tetragonal intermetallic NaAlGa [P4/nmm, no. 129] by PBE (remark: doubtful) → density of states within about 0.2 eV of the Fermi level 0.378 states/eV per atom
orthorhombic TiTaSe₄ (titanium tantalum selenide) [Cmmm, no. 65] by RPBE → density of states within about 0.2 eV of the Fermi level 0.519 states/eV per atom